Simulation summary

[r²SCAN+U+rVV10] MnHBr₄ in P-1: energy of formation = -0.66 eV/atom
[r2SCAN] ZrCu₂Zn₉ in P6/mmm: energy of formation = -0.13 eV/atom
[r2SCAN] AuSnIrS₃ in Cmcm: energy of formation = -0.37 eV/atom
[r²SCAN+rVV10] TlCuTe in P-6m2: energy of formation = -0.17 eV/atom
[r²SCAN+rVV10] Na₃Y₂TiTe₆ in C2/m: energy of formation = -1.36 eV/atom
[r2SCAN] FePt₈Cu₂ in C2/m: energy of formation = -0.17 eV/atom
[r²SCAN+U] K4Mn2O7 in C2/m: energy of formation = -1.76 eV/atom
[r²SCAN+rVV10] Rb4AgAuBi2 in C2/m: energy of formation = -0.44 eV/atom
[r²SCAN+rVV10] Na3Tm3TeSe8 in R-3m: energy of formation = -1.58 eV/atom
[r2SCAN] Fe₄Rh in I4/m: energy of formation = -0.12 eV/atom
[r²SCAN+rVV10] CsYIn2Cl6 in R3: energy of formation = -1.93 eV/atom
[r2SCAN] Y3ScP4 in Cmmm: energy of formation = -1.80 eV/atom
[r2SCAN] Pd₇SnSb₂Te₂ in I4/mmm: energy of formation = -0.41 eV/atom
[r2SCAN] SrNiIr2Ga4 in R-3m: energy of formation = -0.51 eV/atom
[r²SCAN+U] Nd₃MoO₇ in P2₁2₁2₁: energy of formation = -3.27 eV/atom
[r2SCAN] NaAcFeH6 in P3m1: energy of formation = -0.40 eV/atom